Q: What does DFT-r2SCAN give for Bi5Rh2O12 [C2/m]?
A: The elastic constant (C46) is -0.3 GPa.

Q: What does r²SCAN+rVV10 give for sodium silver yttrium chloride (Na2AgYCl6) [R3, no. 146]?
A: The hole mass (in the ab plane) is 7.9 m_e and the hole mass (along c) is 4.8 m_e.

Q: What does DFT-r2SCAN give for intermetallic Sc5Mg2Pd2Ag [P4/mbm, no. 127]?
A: The colour CIELAB (L*) is 79, the colour CIELAB (a*) is 0.00, the colour CIELAB (b*) is 3 and the colour CIELAB (C*) is 3.

Q: What does DFT-r2SCAN give for SrPdGeO5 [C2/c, no. 15]?
A: The nearest neighbours (Ge–O) is 1.76 Å, the nearest neighbours (Pd–O) is 1.96 Å and the nearest neighbours (Sr–O) is 2.37 Å.